{"formula": "MgCoIrGa", "sg": "F4̄3m", "xc": "r2SCAN", "total magnetic moment per atom [μB/atom]": 0.0}
{"formula": "CeTh₄O₁₀", "sg": "R3̄m", "xc": "r2SCAN", "per-atom electron population of the occupied Th(5f) states": 0.6, "occupied Th 5f band centre relative to the VBM [eV]": -1.23, "per-atom electron population of the occupied O(2p) states": 4.7, "occupied O 2p band centre relative to the VBM [eV]": -1.58}